At the DFT-r2SCAN level, the (001) facet of MgPd2Ag6 in C2/m (thickness t = 18.0 Å) shows a work function of 4.32 eV. At the DFT-PBEsol level, the (11-20) facet of KCd2Zn2As3 in R-3m (thickness t = 8.4 Å) shows an electron affinity of 3.59 eV. At the HISS level, a neutral silver interstitial (Ag(i)) in PdAuAg6 in P-6m2 (24-atom simulation cell) shows a density of states within about 0.4 eV of the Fermi level of 0.217 states/eV per atom. According to MS0, KNaTlPO4 in I-4 has a formation energy of -2.06 eV/atom.